Computed values

baddeleyite-type HfO2, pair made of a nitrogen interstitial and a hydrogen interstitial, total magnetic moment 0 μB for q = +2 and 1 μB for q = +1, metastable configuration at q = +1 by HISS (remark: one charge is never the lowest (negative U); from an extrapolated curve; such values missed their lab check) → E_rel (q = +1, from the q = +2 geometry) 1.03 eV, S (q = +1, from the q = +2 geometry) 27